DFT results

compound & space group & theory & remark & ρ [g/cm3] & experiment \\
\hline
Cu$_{2}$MnO$_{6}$Te & No. 146 & r2SCAN+U & - & 6.15 & - \\
Ba2CaTaO6 & C2/m & r2SCAN meta-GGA & - & 6.39 & - \\
O$_{6}$PtScSr$_{2}$ & No. 12 & r2SCAN meta-GGA & - & 6.65 & - \\
InPdRhTi & No. 216 & r2SCAN meta-GGA & elastically unstable & 9.66 & - \\
hexagonal CsMgPO$_{4}$·6H$_{2}$O & - & r2SCAN+rVV10 & - & 2.48 & CsMgPO4(H2O)6 (phase not stated): density 2.43 g/cm³ (298.55 K) \\
SrCa2BN3 & P4/mmm & r2SCAN meta-GGA & - & 3.31 & - \\
AuPdPtSn & No. 216 & r2SCAN meta-GGA & - & 15.1 & - \\
F$_{34}$Fe$_{7}$Pb$_{7}$ & No. 2 & r2SCAN+U & - & 6.04 & - \\
FeC$_{6}$O$_{2}$N$_{6}$H$_{8}$ & No. 12 & r2SCAN+rVV10 & - & 1.73 & - \\
FeHfO$_{12}$S$_{3}$ & No. 9 & r2SCAN+U & - & 3.47 & - \\
Ag$_{7}$S$_{6}$Ta & No. 7 & r2SCAN meta-GGA & - & 6.26 & - \\
ScZr2Al2 & P4/mbm & r2SCAN meta-GGA & - & 4.49 & - \\
calcium molybdenum oxide & No. 12 & r2SCAN meta-GGA & - & 3.31 & CaMoO4 (I41/a): density 4.35 g/cm³ \\
Cu$_{3}$DyO$_{8}$Pb$_{2}$Sr$_{2}$ & No. 123 & r2SCAN meta-GGA & - & 7.81 & - \\
Ta5VSn2 & P-4m2 & r2SCAN meta-GGA & - & 13.7 & - \\
AlV$_{5}$W$_{4}$ & No. 123 & r2SCAN meta-GGA & - & 11.7 & - \\